DFT results

Calculations on Zr2Rh2AsP (P-4m2) with r2SCAN+D3(BJ)-ATM yield a V/N of 18.0 Å^3/atom. With DFT (LDA), we obtain for GaAl4N2As3 (R3m) (+0.75% biaxial strain in the (0001) plane) a V/N of 17.3 Å^3/atom. With HSE12s, we obtain for BaSrAl4S4Se4 (C222) a V/N of 26.5 Å^3/atom. With DFT-PBEsol, we obtain for Ag2CuSn (Imm2) a V/N of 16.8 Å^3/atom. With optPBE-vdW, we obtain for LiLa2FeO6 (R-3) (remark: not the ground state) a V/N of 11.5 Å^3/atom. Calculations on Ag4CuNCl2 (Immm) with HSE12s yield a V/N of 20.6 Å^3/atom. With DFT (LDA), we obtain for Ti3NiPd2Ge3 (Amm2) (+4.5% uniaxial strain along [100]) a V/N of 14.5 Å^3/atom. Calculations on Sc3Co (P63/mmc) with DFT-HSE06 (remark: doubtful: it relaxed to a cell whose proportions differ from the given one's by over 8%) yield a V/N of 20.2 Å^3/atom. Calculations on KClF2 (R-3m) with r2SCAN+D4 yield a V/N of 22.6 Å^3/atom. Calculations on Cs2O8IBr (I-4m2) with r2SCAN+D3(BJ)-ATM yield a V/N of 20.8 Å^3/atom. With DFT-HSE06, we obtain for Cs4Na2PAs (P-6m2) (remark: doubtful: it relaxed to a cell whose proportions differ from the given one's by over 8%) a V/N of 42.5 Å^3/atom. Calculations on Ba2TiSnO6 (Fm-3m) with DFT-HSE06 yield a V/N of 13.3 Å^3/atom.